Calculated properties

Si–H bond-breaking reaction of the model silicon cluster SiH(SiH3)2-H with water in the aqueous phase, associative reaction in pure water with 6 more waters included explicitly | r2SCAN-D4/SMD//B3LYP-D4 (remark: this method missed its lab check) | ΔG‡ at 25 °C (maximum rise in G from the reactants or any prior minimum): 94.5 kJ/mol | base-10 logarithm of the per-bond Eyring rate (s⁻¹) in neat water at 25 °C: -3.8
a single W adatom on Ru(0001) with Cu in a quarter of its top layer | PBEsol (remark: not checked against measurements; the added element's arrangement is assumed) | lowest hopping diffusion barrier: 1.418 eV
N vacancy near the interface of Si3N4 on the polar faces of Al0.25Ga0.75N, 5.0 Å into a-Si3N4 from interface 1, where Si3N4 meets the metal-polar (0001) face of Al0.25Ga0.75N, site with 3 bonds to Si | HISS (remark: one site in one model; includes a wider rearrangement of the stack; the same calculation in HSE06 missed its lab check) | defect transition level (+1/0) above EV of Al0.25Ga0.75N: 3.03 eV | defect transition level (0/-1) above EV of Al0.25Ga0.75N: 3.72 eV
Al(CH3)3 adsorbed on Al/Sc-terminated Al3Sc(111) precovered with 8.6 CH3 per nm², 1.16 nm² cell | rev-vdW-DF2 | longest Al-C bond length in the adsorbate: 1.98 Å
Ir in Fm-3m, Ru-O complex (substitutional Ru and off-center substitutional O on two Ir sites), separated by 4.56 Å, their lattice sites by 3.85 Å, no host atom adjacent to both, 3 Ir around O, 108-site supercell | RPBE on rescaled r2SCAN geometries (remark: the same calculation in r2SCAN missed its lab check on indium's pairs in Cu and Ag; may include binding to the vacancy beside O) | binding energy of the complex (positive if association is favoured): -0.027 eV
zircon (ZrSiO4), Al atom occupying a Si lattice site complexed with a N atom occupying an O lattice site, charge +3, spin 1/2, about C1 symmetry, nucleus: Zr with 8 O at 2.02 to 2.44 Å, 3.31 Å from the atom with the most spin | PBEsol on HSE06 geometries (remark: the isotropic part lacks core polarization) | b(⁹¹Zr) (axial hf coupling, A∥ = a + 2b): -3.96 MHz
a-InGaZnO4 with 6.9 surface OH sites per nm², band of the antisymmetric Zn-O stretch of O bonded to Hf and two Zn (one mode per cell) at the reacting site after the step O-H* + O-HfCl3* → (O)2HfCl2* + HCl (earlier: HfCl4 binds at O-H and loses Cl as HCl), cell area 1.2 nm² | PBEsol (remark: not checked against measurements; one small patch, and a learned potential made the glass; the product may have lower forms; less sure, as it couples to atoms that were held) | absolute IR intensity A per cell (E-field perpendicular to the surface): 0.5 km/mol
one Cr adatom on the H-saturated 4H-SiC(0001) surface, a single H on each topmost Si atom | transition-state theory on rev-vdW-DF2 with r2SCAN+rVV10's prefactor (remark: the same calculation in r2SCAN+rVV10 missed its lab check on barriers; only a scale, as the barrier is under 3 kT) | hop frequency per pathway in the easiest direction at 25 °C: 4e+11 s⁻¹ | hop frequency per pathway in the easiest direction at 100 °C: 5e+11 s⁻¹ | hop frequency per pathway in the easiest direction at 250 °C: 6.5e+11 s⁻¹ | hop frequency per pathway in the easiest direction at 400 °C: 7.6e+11 s⁻¹
gaseous CoH(iPr-amd), name: (N,N'-diisopropylacetamidinato)hydridocobalt | PBE0-D3(BJ)//ωB97X-D3(BJ) (remark: not checked against measurements) | adiabatic electron affinity (AEA): 0.56 eV | negative-ion vertical detachment energy: 0.90 eV
amorphous MgAl2O4, one He atom, at one cell's bottleneck, in a ring of 3 Al, 1 Mg and 4 O atoms, centred 1.68 Å from the nearest atom of the undisturbed glass, closest contact He to Al 1.93 Å | transition-state theory on r2SCAN+rVV10 (remark: not checked against measurements; a learned potential made the glass; uncertain by an order of magnitude or more; a real film may be far more permeable) | log_10 of the 25 °C dilute-gas permeability through that cell, expressed in mol s⁻¹ m⁻¹ Pa⁻¹: -40.7 | log_10 of the 200 °C dilute-gas permeability through that cell, expressed in mol s⁻¹ m⁻¹ Pa⁻¹: -30.7 | log_10 of the 400 °C dilute-gas permeability through that cell, expressed in mol s⁻¹ m⁻¹ Pa⁻¹: -25.6
(101) surface of α-cristobalite SiO2 with 4.9 Q³ silanols per nm², reaction O-AlMe(OiPr)* + H2O2 → O-Al(OMe)(OiPr)* + H2O (oxidant's insertion; following O-H* + AlMe2(OiPr) → O-AlMe(OiPr)* + CH4; the grafted Al is bonded to one O and one OH of the surface), 1.63 nm² supercell | transition-state theory on RPBE//r2SCAN+rVV10 (remark: not checked against measurements) | log10 of the first-order rate constant in s⁻¹ for barrier crossing from the adsorbed state at 300 °C: 4.2 | log10 of the first-order rate constant in s⁻¹ for barrier crossing from the adsorbed state at 400 °C: 5.8
amorphous multicomponent oxide with In, Ga and Zn cations in a mole ratio of 1:2:1, 12 O atoms (those within 4 Å of the defect) at an O vacancy holding one H (charge -1; as H on metal; the missing O was bonded to 1 In, 1 Ga and 1 Zn; nearest metals Ga at 1.8 Å, Zn at 2.1 Å, In at 2.6 Å, Zn at 3.0 Å and Ga at 3.2 Å) | r2SCAN (remark: not checked against measurements; a learned potential made the glass; it may ionize in a larger cell; metals trap two of the electrons, and in HSE06 such forms are almost never as stable as charge +1; without the cell's charged background, about 0.2 eV higher per unit of positive charge) | average initial-state O 1s BE shift vs. the same atoms in the defect-free cell: -0.14 eV
Be dissolved interstitially in amorphous silicon nitride SiN:H with 20% H, defect charge 0, ensemble average over cells | r2SCAN+rVV10 on r2SCAN geometries (remark: not checked against measurements; the glass is a bond-switching model; a lower path may be missing; may be too low, as a lower state was found; the guest binds to a flaw of the glass in some cells) | migration barrier over 10 Å from the lowest-energy site: 2.96 eV
reaction HiPr-amd* → iPr-amd* + H* on Ni/Si-terminated NiSi(010) (axes b < a < c), HiPr-amd: N,N'-diisopropylacetamidine, iPr-amd: N,N'-diisopropylacetamidinate | harmonic transition-state theory on RPBE//rev-vdW-DF2 (remark: may include a sideways shift of the top layer, which this method favours) | lg(k_fwd/s⁻¹) at 200 °C: 1.4 | lg(k_fwd/s⁻¹) at 300 °C: 3.4 | lg(k_fwd/s⁻¹) at 400 °C: 4.9 | log10(k_rev/s⁻¹) at 300 °C, per site at unit coverages: -2.2 | log10 of the fraction of gas-phase collisions with the surface that lead to reaction at 300 °C: -14.7
Cl replacing Si at the coincidence interface between Si-terminated NiSi2(111) and Si-terminated 3C-SiC(111), 1 solute per 1.13 nm², 9:13 surface unit cell match, twist angle 13.9°, SiC strain 2.9% and 2.9% | PBEsol (remark: the same calculation in r2SCAN missed its lab check; an idealized interface, with no sites tried inside the SiC; the conductor would break within itself first) | Rice-Wang change in work of separation per solute atom, solute on the NiSi2 fracture surface (negative if embrittling): -1.20 eV
Ge, Tc on a lattice site, net spin moment: 1 μB for charge 0, 0 μB for charge -1 | HISS (remark: such barriers missed their lab check, and real ones can be far lower) | classical electron capture barrier at charge 0 from the configuration coordinate diagram: 1.44 eV | activation barrier for capture of an electron at charge 0, Marcus model: 1.89 eV | Marcus barrier height for hole trapping at the defect with charge -1: 0.29 eV
Pt in Fm-3m, (221)-oriented surface, unreconstructed (111) vicinal | LDA on rescaled PBEsol geometries (remark: not checked against measurements) | electron work function: 5.84 eV [measured: Pt (Fm-3m): work function = 5.65 eV (thermionic)]
gaseous IrCp(vtms), name: (cyclopentadienyl)(vinyltrimethylsilane)iridium | binary-encounter-Bethe (BEB) theory on Hartree-Fock orbitals with an ωB97M-V threshold (remark: not checked against measurements) | σ_ion (total, electron impact, 50 eV): 32.6 Å² | σ_ion (total, electron impact, 70 eV): 34.2 Å² | σ_ion (total, electron impact, 100 eV): 33.1 Å² | σ_ion (total, electron impact, 200 eV): 26.1 Å² | σ_ion (total, electron impact, 500 eV): 15.2 Å² | σ_ion (total, electron impact, 1000 eV): 9.18 Å²
homogeneous gas-phase protolytic reaction between BH2Br and H2 producing BH3 and HBr | ωB97M-V//ωB97X-D3(BJ) | Eckart tunnelling correction κ for the highest-energy TS at 100 °C: 1.3 | Eckart tunnelling correction κ for the highest-energy TS at 200 °C: 1.2 | Eckart tunnelling correction κ for the highest-energy TS at 300 °C: 1.1 | Eckart tunnelling correction κ for the highest-energy TS at 400 °C: 1.1
α-Al2O3 in R-3c, C atom occupying an O lattice site complexed with the Cu interstitial, charge +1, spin 1, about C1 symmetry, nucleus: Cu with 1 C at 1.89 Å, 5 O at 1.98 to 2.11 Å and 2 Al at 2.21 to 2.27 Å, part of the defect, 1.89 Å from the atom with the most spin | r2SCAN on HSE06 geometries (remark: transition-metal guests' couplings missed their lab check; much of the isotropic part may be the PAW potential's error; the orbital term is left out, and may be large) | A_iso(⁶³Cu): 141 MHz
product complex of the vapor-phase ligand redistribution WH(CH3)5 + SiH4 → WH2(CH3)4 + SiH3CH3, spin singlet | ωB97X-D3(BJ) | relative entropy at 298 K and 1 bar (vs. separated reactants): -163.6 J/(mol K) | d(W–Si) of the additional bond between the reactants: 2.67 Å | W–Si Mayer BO (additional inter-reactant bond): 0.59 | d(W–H) of the additional bond between the reactants: 1.74 Å | W–H Mayer BO (additional inter-reactant bond): 0.60 | d(H–Si) of the additional bond between the reactants: 1.79 Å
surface reaction Si3H8(a) → SiH3SiHSiH3(a) + H(a) on the Si termination of TaSi2(10-12) in the presence of 11.8 preadsorbed Si atoms per nm², surface cell area 1.53 nm² | rev-vdW-DF2 | Si-H bond length in the transition state (breaking bond): 1.72 Å | ν_imag of the transition state (magnitude, slab frozen): 256 1/cm | Bader charge on the adsorbate in the transition state (net): -0.31 e | zero-point energy correction to the forward activation energy: -0.07 eV
InP (F-43m) with 6.25% of the P atoms replaced by Sn (1.2×10²¹ cm⁻³), periodic impurity array (q = 0), undoped r2SCAN+rVV10 latt. params., w/o SOC | TASK on r2SCAN geometries (remark: not checked against measurements; its carriers are neither clearly free nor bound; the valence band edge is ill-defined) | Ē(Sn p, VB) − E_VBM: -0.09 eV | bottom of the Sn p level in the valence band (above the valence band edge): -0.30 eV | top of the Sn p level in the valence band above the valence band edge: 0.20 eV | occupation of the Sn p level in the valence band: 100 % | share on Sn of the Sn p level in the valence band: 30 %
hydrogen-passivated Si(100)-2×1 surface with a single H on every dimer atom, C atom (in C5H7CuO2; bonded to 3 H and C; one of 2 alike) of the adsorbed product of the step Si-H* + Cu(acac)2 → Si-Cu(acac)* + Hacac, coverage = 0.85/nm2 | r2SCAN+rVV10 (remark: the product may have lower forms) | carbon–hydrogen bond length: 1.09 Å | bond distance R(C–C): 1.50 Å | height above the topmost non-hydrogen atom of the adsorbate-free surface: 3.8 Å